Cs2KSb (P6_3/mmc)
functional: r²SCAN+rVV10
total magnetic moment per atom: 0.00 μB/atom

RaAc3Bi4 (Pm-3m)
functional: r²SCAN+rVV10
total magnetic moment per atom: 0.00 μB/atom

Sc2Nb2C3 (R-3m)
functional: r²SCAN+rVV10
total magnetic moment per atom: 0.00 μB/atom

potassium orthosilicate (K4SiO4) (P2_1/c)
functional: r²SCAN
total magnetic moment per atom: 0.00 μB/atom

ZnTiWO6 (R3)
functional: r²SCAN
total magnetic moment per atom: 0.00 μB/atom

AgSn3SbTe5 (R3m)
functional: r²SCAN
total magnetic moment per atom: 0.00 μB/atom

Sc3CuB (R-3c)
functional: PBE
total magnetic moment per atom: 0.00 μB/atom

ZnZrTe (P4/nmm)
functional: r²SCAN+rVV10
remark: the magnetic order is undecided
total magnetic moment per atom: 0.13 μB/atom

LuCd2Sn (P4/mmm)
functional: r²SCAN+rVV10
total magnetic moment per atom: 0.00 μB/atom

Li4(O2)F3 (R-3m)
functional: PBEsol
remark: the magnetic order is undecided
total magnetic moment per atom: 0.11 μB/atom

Ti2CN (R-3m)
functional: r²SCAN
total magnetic moment per atom: 0.00 μB/atom

BiTaOF6 (P21/m)
functional: r²SCAN
total magnetic moment per atom: 0.00 μB/atom

Sr2N (P-3m1)
functional: r²SCAN
total magnetic moment per atom: 0.00 μB/atom

gallium antimonate (GaSbO4) (P2_1/c)
functional: HSE06
total magnetic moment per atom: 0.00 μB/atom

thallium hexachloroplatinate (Tl2PtCl6) (Fm-3m)
functional: r²SCAN+rVV10
total magnetic moment per atom: 0.00 μB/atom

Zr5Ir3B (P6_3/mcm)
functional: r²SCAN
total magnetic moment per atom: 0.00 μB/atom